1. orthorhombic In₂SiGeO₇ (space group No. 74): DFT-PBEsol VRH shear modulus G 92.86 GPa, aggregate Young's modulus Y (VRH) 245.1 GPa, maximum zone-centre vibrational frequency of the computational cell 845.4 cm^-1, Poisson's ratio (Voigt–Reuss–Hill average) 0.320, longitudinal acoustic velocity (polycrystalline average) 7.274 km/s, transverse sound velocity vt of the polycrystalline aggregate 3.744 km/s
2. rhombohedral LiCa₃Ru₂Ga₆ (space group No. 160): PET-OMat-S (machine-learned potential) VRH shear modulus G 36.72 GPa, aggregate Young's modulus Y (VRH) 94.06 GPa, maximum zone-centre vibrational frequency of the computational cell 312.7 cm^-1, energy relative to the composition-weighted average of Ca₂RuGa₃ and Li₂RuGa₃ in their R3̄m forms 2.830 meV atom⁻¹, Poisson's ratio (Voigt–Reuss–Hill average) 0.281, longitudinal acoustic velocity (polycrystalline average) 4.674 km/s
3. TiTaMo2 (space group F-43m): EAM (force field) VRH shear modulus G 84.54 GPa, aggregate Young's modulus Y (VRH) 223.4 GPa, single-crystal elastic constant C11 296.0 GPa, single-crystal elastic constant C12 163.9 GPa, single-crystal elastic constant C44 99.72 GPa, Poisson's ratio (Voigt–Reuss–Hill average) 0.321
4. rhombohedral CsNaLiAs (space group No. 160): DFT-PBEsol VRH shear modulus G 6.70 GPa, aggregate Young's modulus Y (VRH) 17.41 GPa, single-crystal elastic constant C11 39.04 GPa, single-crystal elastic constant C12 8.15 GPa, single-crystal elastic constant C13 5.52 GPa, single-crystal elastic constant C33 20.28 GPa
5. orthorhombic Mn₅Si (space group No. 65): PET-OMat-S (machine-learned potential) VRH shear modulus G 88.42 GPa, aggregate Young's modulus Y (VRH) 227.8 GPa, Poisson's ratio (Voigt–Reuss–Hill average) 0.288, longitudinal acoustic velocity (polycrystalline average) 6.244 km/s, transverse sound velocity vt of the polycrystalline aggregate 3.406 km/s, Debye temperature from elastic constants 508.6 K
6. Sc2InY2N5 (space group I4mm): PET-OMAD-S (machine-learned potential) VRH shear modulus G 113.7 GPa, aggregate Young's modulus Y (VRH) 278.8 GPa, single-crystal elastic constant C11 331.9 GPa, single-crystal elastic constant C12 79.06 GPa, single-crystal elastic constant C13 104.9 GPa, single-crystal elastic constant C33 287.6 GPa
7. tetragonal ZrNi₂Cu (space group No. 119): SevenNet-l3i5 (machine-learned potential) VRH shear modulus G 44.77 GPa, aggregate Young's modulus Y (VRH) 123.2 GPa, single-crystal elastic constant C11 194.8 GPa, single-crystal elastic constant C12 145.6 GPa, single-crystal elastic constant C13 144.7 GPa, single-crystal elastic constant C33 234.3 GPa
8. Al4N3P (space group Cm): PET-OMAD-S (machine-learned potential) VRH shear modulus G 69.49 GPa, aggregate Young's modulus Y (VRH) 180.5 GPa, Poisson's ratio (Voigt–Reuss–Hill average) 0.298, empirical Vickers hardness estimate 10.49 GPa, longitudinal acoustic velocity (polycrystalline average) 9.020 km/s, transverse sound velocity vt of the polycrystalline aggregate 4.834 km/s